Computed values

At the r²SCAN+rVV10//rev-vdW-DF2 level, Mo(s) formation from Mo(CH2CHCH2)4(g) and 12 H2O2(g) with 12 CO2(g) and 22 H2(g) as by-products (remark: this method missed its lab check, putting depositions too far uphill) shows an electronic reaction energy of -30.51 eV, a reaction free energy with each gas at 1 bar (200 °C) of -46.66 eV, a reaction free energy with each gas at 1 bar (300 °C) of -49.16 eV and a reaction free energy with each gas at 1 bar (400 °C) of -51.69 eV.
According to r²SCAN+rVV10//rev-vdW-DF2, the reaction Ru(C2H5)Cp(CO)2(g) + 16 O3(g) → Ru(s) + 9 CO2(g) + 5 H2(g) + 16 O2(g) (remark: this method missed its lab check, putting depositions too far uphill) has an electronic reaction energy of -60.24 eV, a reaction free energy with each gas at 1 bar (200 °C) of -69.05 eV, a reaction free energy with each gas at 1 bar (300 °C) of -70.77 eV and a reaction free energy with each gas at 1 bar (400 °C) of -72.46 eV.
According to optB88-vdW//rev-vdW-DF2, the reaction Rh(hfac)(CO)2(g) + 1/2 BH3(g) → Rh(s) + 1/2 BH2OC(CF3)(CHC(CF3)(O))(g) + 1/2 Hhfac(g) + 2 CO(g) (Hhfac: hexafluoroacetylacetone (enol), hfac: hexafluoroacetylacetonate) (remark: this method missed its lab check, putting depositions too far uphill) has an electronic reaction energy of 0.44 eV, a reaction free energy with each gas at 1 bar (200 °C) of -0.64 eV, a reaction free energy with each gas at 1 bar (300 °C) of -0.86 eV and a reaction free energy with each gas at 1 bar (400 °C) of -1.07 eV.
According to r²SCAN+rVV10//rev-vdW-DF2, the reaction Ir(C2H4)2Cp(g) + 5/2 CH3CH(CH3)OH(g) → Ir(s) + 5/2 CH3C(CH3)O(g) + 9/2 C2H4(g) (remark: this method missed its lab check, putting depositions too far uphill) has an electronic reaction energy of 1.98 eV, a reaction free energy with each gas at 1 bar (200 °C) of -1.34 eV, a reaction free energy with each gas at 1 bar (300 °C) of -1.96 eV and a reaction free energy with each gas at 1 bar (400 °C) of -2.57 eV.